At the HSE06 level, Pt substituting for Cu in ScCuGa2 (Cmcm) (1 in 8) shows a density of states within about 0.4 eV of the Fermi level of 0.296 states/eV per atom. According to PBEsol, Br replacing P (BrP) in La₄GePTe₂ (P2/m) (1/4 substitution) has a density of states within about 0.4 eV of the Fermi level of 0.393 states/eV per atom. At the r2SCAN+D3(BJ) level, PdAl₂ (Pnma) shows a density of states within about 0.4 eV of the Fermi level of 0.206 states/eV per atom. At the HSE06 level, WMo₉Ge₄Si₂ (P1) shows a density of states within about 0.4 eV of the Fermi level of 0.463 states/eV per atom. At the LDA level, Cu replacing Ir (CuIr) in CaIr₂Al₉ (P6/mmm) (Cu doping level: 16.7%) shows a density of states within about 0.4 eV of the Fermi level of 0.265 states/eV per atom. At the PBEsol level, Mg₂YPd₄Sn (R3̄m) shows a density of states within about 0.4 eV of the Fermi level of 0.341 states/eV per atom. At the PBEsol level, Li replacing Zn (LiZn) in Ca₂Rh₃Zn (R3̄m) (1/4 substitution) shows a density of states within about 0.4 eV of the Fermi level of 0.899 states/eV per atom. According to optB88-vdW, HfTaSe (P4/nmm) has a density of states within about 0.4 eV of the Fermi level of 0.577 states/eV per atom. At the PBEsol level, Sb replacing Mo (SbMo) in WC-type molybdenum mononitride (Sb doping level: 5.56%) shows a density of states within about 0.4 eV of the Fermi level of 0.528 states/eV per atom. At the r2SCAN level, Mg₅Rh₆Te (Cmmm) shows a density of states within about 0.4 eV of the Fermi level of 0.272 states/eV per atom. According to r2SCAN, Fe₇Pt₃Ni₂ (P2/m) has a density of states within about 0.4 eV of the Fermi level of 0.654 states/eV per atom, a spin polarisation near the Fermi level of -57.42 % and a largest spin moment on one atom of 3.018 μB. According to r2SCAN+D3(BJ)-ATM, neutral H in an interstitial position (Hᵢ) in YAlSn₂ (P4/mmm) (32-atom supercell) has a density of states within about 0.4 eV of the Fermi level of 0.406 states/eV per atom. According to PBEsol, a neutral Be monovacancy (VBe) (10-fold site) in Be₁₇Hf₂ (R3̄m) (38-atom supercell) has a density of states within about 0.4 eV of the Fermi level of 0.184 states/eV per atom. According to LDA, a neutral Y monovacancy (VY) in Mg₃Y₃Ir₂Zn (P31m) (27-atom supercell) has a density of states within about 0.4 eV of the Fermi level of 0.633 states/eV per atom. According to PBEsol, neutral N in an interstitial position (Nᵢ) in MgAuCu₂ (P4/mmm) (32-atom supercell) has a density of states within about 0.4 eV of the Fermi level of 0.318 states/eV per atom. According to r2SCAN, W replacing Ta (WTa) in Ta₂RuCo₅ (Cmmm) (1/8 substitution) has a density of states within about 0.4 eV of the Fermi level of 0.886 states/eV per atom. At the LDA level, Ti₂AlC MAX phase (P6₃/mmc) shows a density of states within about 0.4 eV of the Fermi level of 0.415 states/eV per atom. At the mBEEF level, CaPt₃B (P6̄m2) shows a density of states within about 0.4 eV of the Fermi level of 0.205 states/eV per atom. According to r2SCAN+D3(BJ), S replacing O (SO) in La₃AlO (Pm3̄m) (1/8 substitution) has a density of states within about 0.4 eV of the Fermi level of 0.654 states/eV per atom. At the r2SCAN-L level, cubic Laves phase terbium dialuminide shows a density of states within about 0.4 eV of the Fermi level of 1.687 states/eV per atom, a spin polarisation near the Fermi level of -69.89 % and a largest spin moment on one atom of 5.739 μB. According to PBEsol, Sn₅Ge₇ (P2) has a density of states within about 0.4 eV of the Fermi level of 0.095 states/eV per atom. According to r2SCAN+SOC, In substituting for Al in LaYAl2 (P4/mmm) (1 in 16) has a density of states within about 0.4 eV of the Fermi level of 0.464 states/eV per atom. According to vdW-DF-C09, a neutral Al-on-Ca antisite (AlCa) in Ca₂Ag₃Ga₄Al (P4̄m2) (30-atom supercell) has a density of states within about 0.4 eV of the Fermi level of 0.403 states/eV per atom. At the r2SCAN+rVV10 level, a neutral Ni monovacancy (VNi) (site 1 of 2) in D022 MoNi₃ (I4/mmm) (36-atom supercell) shows a density of states within about 0.4 eV of the Fermi level of 0.771 states/eV per atom.